r²SCAN gives an O atom (bonded to 1 In, 1 Ga and 1 Zn; 3.37 Å from the defect) at an O vacancy holding one H (charge -1; as H on metal; the missing O was bonded to 1 Ga and 2 Zn; nearest metals Ga at 1.6 Å, Zn at 2.4 Å, Zn at 2.8 Å, Zn at 3.3 Å and Ga at 3.3 Å) in amorphous InGaZnO4 of low density (5.53 g/cm³) (remark: such values missed their lab check; a learned potential made the glass; metals trap two of the electrons, and in HSE06 such forms are almost never as stable as charge +1) a ¹⁷O quadrupolar coupling constant C_Q of 5.47 MHz and a quadrupolar asymmetry parameter ηQ of 0.26.